First-principles data

Task: estimate the PBEsol + transition-state theory with r²SCAN vibrations result for W_ad on Si/W-terminated C11b-WSi2(103) (ideal cut) (remark: the same calculation in r2SCAN missed its lab check on pure metals' adatoms; its lowest form is W on Si's site plus Si adatom; this ideal face wouldn't be stable in equilibrium).
Answer: lg D_defect (D in cm²/s, 300 °C, along [010]) -6.9